At the DFT-r2SCAN level, a neutral Co-on-Re antisite defect in double perovskite Ba₂CoReO₆ (40-atom cell) (remark: not the ground state) shows a total magnetic moment per cell of 16 Bohr magnetons and a largest single-site spin moment (m_max) of 2.816 Bohr magnetons. According to HSE12, Al-site Co (site 2 of 2) in D022 NbAl₃ in I4/mmm (1 in 27) (remark: doubtful) has a total magnetic moment per cell of 2.804 Bohr magnetons. At the DFT-PBEsol level, a neutral vacant O site (site 2 of 3) in KTaO₃ in C2/m (30-atom cell) shows a total magnetic moment per cell of 2 Bohr magnetons. According to optB86b-vdW, a neutral vacant As site (site 3 of 4) in In₅Al₂As₇ in I-4m2 (28-atom cell) (remark: doubtful) has a total magnetic moment per cell of 0.396 Bohr magnetons and a largest single-site spin moment (m_max) of 0.044 Bohr magnetons. At the DFT-PBEsol level, Te-site Sb (next to 4 Hg) in ordered Cd₀.₂Hg₀.₈Te in I-4 (1 in 15) (remark: doubtful) shows a total magnetic moment per cell of 0.277 Bohr magnetons and a largest single-site spin moment (m_max) of 0.032 Bohr magnetons. At the DFT-PBEsol level, Ca-site Bi in K2NiF4-type Ca₂SiO₄ (1 in 18) shows a total magnetic moment per cell of 1 Bohr magnetons and a largest single-site spin moment (m_max) of 0.160 Bohr magnetons. At the r2SCAN+D3(BJ) level, S-site Bi in GeS₂ in I-42d (1 in 20) shows a total magnetic moment per cell of 1 Bohr magnetons and a largest single-site spin moment (m_max) of 0.352 Bohr magnetons. According to DFT (LDA), Cd-site Ga (site 1 of 2) in ordered Mg₀.₂₅Cd₀.₇₅Te in Pmm2 (1 in 12) (remark: doubtful) has a total magnetic moment per cell of 0.492 Bohr magnetons and a largest single-site spin moment (m_max) of 0.112 Bohr magnetons.